compound & symmetry & case & theory & remark & result \\
\hline
orthorhombic YF$_{3}$ & Pnma & P$_{\mathrm{i}}$ defect & DD-RSH-CAM & a lower state may be missing; a further charge may be stable; the carriers may be the host's own; a charge may not be stable; this method missed its lab check & lower end of the stable charge-state range -5 e \\
reaction IrCp(CO)2* → Ir(cyclo[CCHCHCHCH])(CO)2* + H* on Al/Ir-terminated IrAl(110) & - & - & harmonic transition-state theory on r²SCAN+rVV10//rev-vdW-DF2 & the same calculation in rev-vdW-DF2 missed its lab check on barriers; an adsorbate's ring lies on the surface, and has nearly left its metal & log10(k$_{rev}$/s⁻¹) at 300 °C, per site at unit coverages 3.9 \\
reaction in which H$_{3}$PO$_{4}$ cleaves the Ti–N bond of Ti(OH)$_{3}$-NH$_{2}$, a model fragment of an oxidised titanium nitride surface, in an aqueous medium & - & 3 additional explicit waters, etchant concentration 1 mol/L, via initial coordination of the entering group to the metal & LC-ωPBE-D3(BJ)/SMD//B3LYP-D4 & this method missed its lab check; the metal has fewer neighbors than in many solids, so may react far more easily than its film; the metal may hold too few waters; ωB97M-V's barriers on metals are below measured ones & ΔG‡ at 25 °C (maximum rise in G from the reactants or any prior minimum) 47.2 kJ/mol; log10 of the Eyring rate constant per bond (s⁻¹) at 25 °C and 1 M etchant 4.5 \\
HfZrO4 & Pc & Ta on Hf's site next to a vacancy of O, polar orthorhombic phase, Hf and Zr in alternate (001) planes, charge 0, spin 1/2, on the O site with 2 Hf and 2 Zr at a mean 2.19 Å, about C1 symmetry, nucleus: O with 2 Zr at 2.02 to 2.18 Å and 1 Hf at 2.08 Å, 3.5 Å from the atom with the most spin & r²SCAN on HSE06 geometries & in a test radical the isotropic part was over 25% off the all-electron value & isotropic ¹⁷O hyperfine constant A$_{iso}$ -14.4 MHz; uniaxial hyperfine constant b of the oxygen-17 nucleus (A∥ = a + 2b) -2.91 MHz \\
a-In-Ga-O (cation ratio In:Ga = 1:5) & - & O atom (bonded to 3 Ga; 2.07 Å from the defect) at interstitial H (charge +1; as a hydroxyl; nearest metals Ga at 2.3 Å, Ga at 2.5 Å, Ga at 2.5 Å, Ga at 2.7 Å and Ga at 3.2 Å) & HSE06 on r²SCAN geometries & such values missed their lab check; a learned potential made the glass; the sign means little, as η is near 1 & ¹⁷O quadrupolar coupling constant C_Q 4.25 MHz \\
tetragonal BaTiO$_{3}$ & - & K$_{\mathrm{i}}$ defect & DD-RSH-CAM & the perfect host is probably unstable at 0 K; a lower state may be missing; this method missed its lab check on levels & emission bandwidth at 300 K for hole capture by a center of charge 0 0.77 eV \\
hexagonal La$_{2}$O$_{3}$ & - & Ge$_{\mathrm{La}}$ defect, overall spin moment 0 μB when the defect charge is +1, 1 μB when it is 0 & hybrid DFT (HSE06) & one charge is never the lowest (negative U) & transition level ε(1+/0) measured from the VBM 4.03 eV; transition level ε(1+/0) measured down from the CBM 1.21 eV \\
Ca-doped InSb (F-43m, 4.5×10²⁰ cm⁻³, 3.12% of In sites substituted) & - & periodic dopant array, charge state q = 0, cell fixed to the undoped r2SCAN+rVV10 lattice, no SOC & LAK on r²SCAN geometries & the same calculation in HSE06 missed its lab check & theoretical band gap change of the undoped host at the same hole concentration in a jellium background -0.002 eV; shift of the absorption edge to higher energy in the dopant-free host with the same number of holes in jellium 0.397 eV; optical effective mass of the undoped host with the same number of holes in a jellium background 0.381 m_e; unscreened plasma energy of the undoped host at the same hole concentration with a jellium background 1.28 eV \\
Re_Ni in a-Ni$_{60}$Nb$_{40}$ & - & averaged over sites & PBEsol on r²SCAN geometries & not checked against measurements; a learned potential made the glass; only 2 sites gave a value & E$_{sub}$ (vs. bulk Re and bulk Ni) 0.85 eV \\
4H-SiC & - & Mg$_{\mathrm{Si}}$-F$_{\mathrm{i}}$ pair, at the k site of Si, total magnetic moment 2 μ_B for q = +1 and 1 μ_B for q = 0 & HISS & the spin is unsure; the carrier moves to other atoms on the way, and a lower barrier may exist; such barriers missed their lab check, and real ones can be far lower & classical h⁺ capture barrier (CCD curve crossing, q$_{initial}$ = 0) 0.10 eV; Marcus barrier for hole capture in charge state 0 0.01 eV \\
first TS on the Ge–O cleavage pathway for water attack on the GeO$_{2}$ model cluster Ge(OH)$_{3}$-OGe(OH)$_{3}$ in aqueous solution & - & 2 further explicit waters, in pure water, associative path; at this point: Ge-O forms & ωB97M-V/SMD//B3LYP-D4 & - & bond order (Wiberg) of the Ge–O linkage to the departing fragment 0.76; net atomic charge of the germanium centre from intrinsic atomic orbitals 1.77 e; IAO partial charge of the leaving oxygen atom -0.93 e; Wiberg bond index of the forming Ge–O bond 0.13 \\
gaseous GeMe(vinyl) & - & name: methyl(vinyl)germanium & binary-encounter-Bethe (BEB) theory on G0W0 levels//ωB97X-D3(BJ) & this method missed its lab check & maximum total electron-impact ionization cross section 12.7 Å² \\
Ru$_{2}$Al$_{3}$ & I4/mmm & unsupported Ø 0.47 nm nanowire with [100] axial orientation, made, 4-atom Al$_{2}$Ru$_{2}$ repeat unit & DFT (r2SCAN) & this method missed its lab check on elements' work functions; magnetic here, unlike the bulk, perhaps spuriously & work function 3.55 eV \\
defect complex of an oxygen vacancy and an added nitrogen atom near the a-Al$_{2}$O$_{3}$/a-InGaZnO$_{4}$ heterointerface & - & d$_{int}$ = 6.6 Å (in a-InGaZnO$_{4}$, from interface #2) & hybrid DFT (HSE06) & one site in one model; a metastable level; the glass itself may hold the carrier; the defect moves or rebonds away from this site; includes a wider rearrangement of the stack; an unsure charge correction; its depth differs with its charge; this method missed its lab check & trap energy E$_{T}$ − E$_{V}$ for the +3/+2 transition, with respect to the a-InGaZnO$_{4}$ valence band 2.27 eV \\
Pd at the [1$\bar{2}$10](20$\bar{2}$1) STGB in hcp Ru (tilt axis [1$\bar{2}$10], boundary plane (20$\bar{2}$1)) & - & solute coverage of one atom per 0.72 nm² & RPBE & only its sign in r2SCAN was checked against measurements & Rice-Wang strengthening energy per solute atom (positive = strengthening, negative = embrittling), solute in its most stable site on either fracture surface -0.56 eV \\
one fluorine atom on free-standing monolayer hexagonal BN with a 21.8° tilt boundary made of pentagons and heptagons, with N–N bonds & - & through-sheet diffusion saddle point, relaxed defect differs above and below, one side chosen as upper & RPBE-D3(0) on r²SCAN+rVV10 geometries & bonds of the sheet break open & M$_{tot}$ (spin) 1 Bohr magnetons \\